crystal; functional; remark; migration barrier of the pair of substitutional P and a vacancy on Rh sites (along [1-10]) [eV]; migration barrier of the pair of substitutional P and a vacancy on Rh sites (along [11-1]) [eV]; migration barrier of the P interstitial or interstitialcy (along [1-10]) [eV]; migration barrier of the P interstitial or interstitialcy (along [11-1]) [eV]
P GB diffusion in fcc Rh (along the Σ3(112)[1-10] STGB); r2SCAN meta-GGA; this method missed its lab check; 0.59; 0.92; 1.18; 3.00